An O atom (bonded to 1 In, 2 Ga and 1 Zn; 3.94 Å from the defect) at interstitial H (charge -1; as a hydroxyl; nearest metals Zn at 2.5 Å, Zn at 2.5 Å, Zn at 2.5 Å, Ga at 3.2 Å and Ga at 3.2 Å) in a-In–Ga–Zn–O with cation ratio In:Ga:Zn = 1:2:1 was studied in r2SCAN (remark: such values missed their lab check; a learned potential made the glass; metals trap two of the electrons, and in HSE06 such forms are almost never as stable as charge +1; includes a lasting rearrangement of the glass), where its C_Q(¹⁷O) equals 2.57 MHz and its electric field gradient asymmetry parameter equals 0.75. An O atom (bonded to 2 In, 1 Ga and 1 Zn; 3.30 Å from the defect) at interstitial H (charge -1; as H on metal; nearest metals In at 1.8 Å, Zn at 2.0 Å, Zn at 2.5 Å, Ga at 3.2 Å and Zn at 3.2 Å) in amorphous InGaZnO4 (cooled at 270 K/ps) was studied in r2SCAN (remark: such values missed their lab check; a learned potential made the glass; usually not the lowest form at this charge; includes a lasting rearrangement of the glass; the sign means little, as η is near 1), where its C_Q(¹⁷O) equals -1.66 MHz and its electric field gradient asymmetry parameter equals 0.96. Within r2SCAN, an O atom (bonded to 2 In, 1 Ga and 1 Zn at 1.89 to 2.28 Å) in a-In–Ga–Zn–O with cation ratio In:Ga:Zn = 5:1:6 (defect-free, quenched sample 3) (remark: such values missed their lab check; a learned potential made the glass) is found to have a C_Q(¹⁷O) of 3.09 MHz and an electric field gradient asymmetry parameter of 0.48. Within LAK on r2SCAN geometries, an O atom (bonded to 3 Ga; 3.56 Å from the defect) at an O vacancy holding two H (charge +2; as one H on metal and a hydroxyl; the missing O was bonded to 3 Ga; nearest metals Ga at 1.8 Å, Ga at 1.9 Å, Ga at 2.4 Å, Ga at 3.1 Å and Ga at 3.5 Å) in amorphous Ga2O3 (remark: such values missed their lab check; a learned potential made the glass) is found to have a C_Q(¹⁷O) of 5.30 MHz. An O atom (bonded to 4 In at 2.10 to 2.46 Å) in a-In–Ga–Zn–O with cation ratio In:Ga:Zn = 4:2:3 (defect-free, quenched sample 2) was studied in LAK on r2SCAN geometries (remark: such values missed their lab check; a learned potential made the glass), where its C_Q(¹⁷O) equals 3.11 MHz. Within r2SCAN, an O atom (bonded to 3 Ga; 3.42 Å from the defect) at an O vacancy holding two H (charge +2; as one H on metal and a hydroxyl; the missing O was bonded to 3 Ga; nearest metals Ga at 2.0 Å, Ga at 2.2 Å, Ga at 2.6 Å, Ga at 3.2 Å and Ga at 3.4 Å) in amorphous In-Ga mixed oxide with a molar In-to-Ga ratio of 1:5 (remark: such values missed their lab check; a learned potential made the glass) is found to have a C_Q(¹⁷O) of 3.52 MHz and an electric field gradient asymmetry parameter of 0.56. Within r2SCAN, an O atom (bonded to 2 In and 2 Zn; 2.37 Å from the defect) at interstitial H (charge -1; as H on metal; nearest metals In at 1.7 Å, Zn at 2.4 Å, Zn at 2.4 Å, Zn at 2.5 Å and In at 2.8 Å) in a-In–Ga–Zn–O with cation ratio In:Ga:Zn = 3:1:2 (remark: such values missed their lab check; a learned potential made the glass; usually not the lowest form at this charge; the sign means little, as η is near 1) is found to have a C_Q(¹⁷O) of 2.45 MHz and an electric field gradient asymmetry parameter of 0.97. Within HSE06 on r2SCAN geometries, an O atom (bonded to 1 In, 1 Ga and 1 Zn; 3.33 Å from the defect) at interstitial H (charge +1; as a hydroxyl; nearest metals Ga at 2.4 Å, Zn at 2.6 Å, Zn at 2.7 Å, Zn at 2.8 Å and Ga at 3.2 Å) in a-In–Ga–Zn–O with cation ratio In:Ga:Zn = 1:3:6 (remark: such values missed their lab check; a learned potential made the glass) is found to have a C_Q(¹⁷O) of 3.91 MHz. An O atom (bonded to 1 In and 4 Zn at 1.98 to 2.40 Å) in amorphous In-Zn mixed oxide with a molar In-to-Zn ratio of 1:3 (defect-free, quenched sample 2) was studied in LAK on r2SCAN geometries (remark: such values missed their lab check; a learned potential made the glass), where its C_Q(¹⁷O) equals 2.16 MHz. An O atom (bonded to 1 In, 1 Ga and 1 Zn; 2.46 Å from the defect) at interstitial H (charge -1; as H on metal; nearest metals In at 1.8 Å, In at 1.9 Å, Ga at 2.8 Å, In at 3.4 Å and Ga at 3.5 Å) in a-In–Ga–Zn–O with cation ratio In:Ga:Zn = 2:1:1 was studied in LAK on r2SCAN geometries (remark: such values missed their lab check; a learned potential made the glass; usually not the lowest form at this charge), where its C_Q(¹⁷O) equals 3.75 MHz. An O atom (bonded to 2 In, 1 Ga and 1 Zn at 1.82 to 2.27 Å) in amorphous In-Ga-Zn oxide (In:Ga:Zn = 1:1:2) (defect-free, quenched sample 2) was studied in r2SCAN (remark: such values missed their lab check; a learned potential made the glass), where its C_Q(¹⁷O) equals -3.05 MHz and its electric field gradient asymmetry parameter equals 0.55. Within r2SCAN, an O atom (bonded to 3 In and 1 Ga; 3.87 Å from the defect) at interstitial H (charge +1; as a hydroxyl; nearest metals In at 2.6 Å, In at 2.7 Å, In at 2.8 Å, Ga at 2.9 Å and In at 3.5 Å) in amorphous In-Ga oxide (In:Ga = 3:1) (remark: such values missed their lab check; a learned potential made the glass) is found to have a C_Q(¹⁷O) of -2.86 MHz and an electric field gradient asymmetry parameter of 0.64. An O atom (bonded to 2 Ga and 1 Zn; 3.02 Å from the defect) at an O vacancy (charge 0; the missing O was bonded to 2 Ga and 1 Zn; nearest metals Ga at 1.6 Å, Ga at 1.7 Å, Zn at 1.8 Å, Ga at 3.7 Å and Zn at 3.9 Å) in a-In–Ga–Zn–O with cation ratio In:Ga:Zn = 1:3:2 was studied in LAK on r2SCAN geometries (remark: such values missed their lab check; a learned potential made the glass), where its C_Q(¹⁷O) equals 4.66 MHz. Within LAK on r2SCAN geometries, an O atom (bonded to 2 In and 2 Zn; 3.68 Å from the defect) at an O vacancy (charge 0; the missing O was bonded to 1 In and 3 Zn; nearest metals Zn at 1.7 Å, Zn at 1.8 Å, Zn at 2.1 Å, In at 2.2 Å and Zn at 2.9 Å) in amorphous In-Zn oxide (In:Zn = 1:5) (remark: such values missed their lab check; a learned potential made the glass; it may ionize in a larger cell) is found to have a C_Q(¹⁷O) of -2.97 MHz. An O atom (bonded to 4 In; to 3 In without the defect; 3.76 Å from the defect) at an O vacancy holding one H (charge +1; as H on metal; the missing O was bonded to 4 In; nearest metals In at 2.2 Å, In at 2.2 Å, In at 2.3 Å, In at 2.3 Å and In at 3.4 Å) in a-In–Ga–Zn–O with cation ratio In:Ga:Zn = 10:1:1 was studied in HSE06 on r2SCAN geometries (remark: such values missed their lab check; a learned potential made the glass), where its C_Q(¹⁷O) equals 3.71 MHz. An O atom (bonded to 2 In and 1 Ga; 2.34 Å from the defect) at interstitial H (charge -1; as a hydroxyl; nearest metals In at 2.4 Å, In at 2.7 Å, In at 2.7 Å, In at 2.8 Å and In at 3.0 Å) in amorphous In-Ga mixed oxide with a molar In-to-Ga ratio of 1:2 was studied in r2SCAN (remark: such values missed their lab check; a learned potential made the glass; it may ionize in a larger cell; metals trap two of the electrons, and in HSE06 such forms are almost never as stable as charge +1; includes a lasting rearrangement of the glass), where its C_Q(¹⁷O) equals 6.30 MHz and its electric field gradient asymmetry parameter equals 0.12. Within HSE06 on r2SCAN geometries, an O atom (bonded to 3 Ga; 2.88 Å from the defect) at an O vacancy holding two H (charge +2; as one H on metal and a hydroxyl; the missing O was bonded to 1 In and 2 Ga; nearest metals Ga at 1.6 Å, Ga at 2.0 Å, In at 2.6 Å, Ga at 3.2 Å and Ga at 3.3 Å) in a-In–Ga–Zn–O with cation ratio In:Ga:Zn = 1:4:1 (remark: such values missed their lab check; a learned potential made the glass) is found to have a C_Q(¹⁷O) of 4.89 MHz. Within LAK on r2SCAN geometries, an O atom (bonded to 3 In and 1 Zn; 3.61 Å from the defect) at interstitial H (charge +1; as a hydroxyl; nearest metals Zn at 2.4 Å, In at 2.5 Å, In at 2.6 Å, In at 2.7 Å and In at 2.7 Å) in a-In–Ga–Zn–O with cation ratio In:Ga:Zn = 4:1:1 (remark: such values missed their lab check; a learned potential made the glass) is found to have a C_Q(¹⁷O) of -2.79 MHz. Within r2SCAN, an O atom (bonded to 4 In; 3.02 Å from the defect) at an O vacancy holding two H (charge 0; as two H on metals; the missing O was bonded to 2 In and 2 Zn; nearest metals In at 2.1 Å, Zn at 2.2 Å, Zn at 2.3 Å, In at 2.3 Å and Zn at 3.3 Å) in amorphous In-Zn oxide (In:Zn = 2:1) (remark: such values missed their lab check; a learned potential made the glass) is found to have a C_Q(¹⁷O) of -2.31 MHz and an electric field gradient asymmetry parameter of 0.74. Within r2SCAN, an O atom (bonded to 1 In, 1 Ga and 2 Zn; 3.43 Å from the defect) at interstitial H (charge -1; as a hydroxyl; nearest metals In at 2.5 Å, Zn at 2.7 Å, In at 2.8 Å, In at 2.8 Å and In at 3.1 Å) in a-In–Ga–Zn–O with cation ratio In:Ga:Zn = 2:1:3 (remark: such values missed their lab check; a learned potential made the glass; it may ionize in a larger cell; metals trap two of the electrons, and in HSE06 such forms are almost never as stable as charge +1; includes a lasting rearrangement of the glass) is found to have a C_Q(¹⁷O) of -2.55 MHz and an electric field gradient asymmetry parameter of 0.65. An O atom (bonded to 2 In and 2 Zn at 1.94 to 2.26 Å) (the higher in coupling of 2 such) in a-In–Ga–Zn–O with cation ratio In:Ga:Zn = 2:1:2 (defect-free, quenched sample 1) was studied in HSE06 on r2SCAN geometries (remark: such values missed their lab check; a learned potential made the glass), where its C_Q(¹⁷O) equals -2.18 MHz. Within HSE06 on r2SCAN geometries, an O atom (bonded to 2 In and 1 Zn; 2.46 Å from the defect) at interstitial H (charge +1; as a hydroxyl; nearest metals Zn at 2.3 Å, Zn at 2.5 Å, In at 2.7 Å, Zn at 2.7 Å and In at 2.9 Å) in amorphous In-Zn mixed oxide with a molar In-to-Zn ratio of 1:1 (remark: such values missed their lab check; a learned potential made the glass; includes a lasting rearrangement of the glass) is found to have a C_Q(¹⁷O) of 5.50 MHz. Within LAK on r2SCAN geometries, an O atom (bonded to 2 In and 1 Ga; 2.94 Å from the defect) at interstitial H (charge -1; as a hydroxyl; nearest metals In at 2.4 Å, In at 2.5 Å, In at 2.9 Å, Ga at 2.9 Å and Ga at 3.3 Å) in a-In–Ga–Zn–O with cation ratio In:Ga:Zn = 3:1:1 (remark: such values missed their lab check; a learned potential made the glass; metals trap two of the electrons, and in HSE06 such forms are almost never as stable as charge +1) is found to have a C_Q(¹⁷O) of 4.84 MHz. Within r2SCAN with semicore states, an O atom (bonded to 1 Ga and 3 Zn at 1.85 to 2.09 Å) in amorphous Ga-Zn mixed oxide with a molar Ga-to-Zn ratio of 1:5 (defect-free, quenched sample 1) (remark: such values missed their lab check; a learned potential made the glass) is found to have a C_Q(¹⁷O) of 1.49 MHz.